First-principles data

We ran r²SCAN+rVV10 on an unsupported 6-cation-layer HfO$_2$ (100) slab cleaved from the monoclinic P21/c phase (with 2 HF taken up on each face per 27 Å² cell) (remark: not checked against measurements) and found that its effective coordination number in cation layer 1 (counted from the surface, mean of both faces) is 6.6, its effective coordination number in cation layer 2 (counted from the surface, mean of both faces) is 6.8 and its effective coordination number in cation layer 3 (counted from the surface, mean of both faces) is 6.8.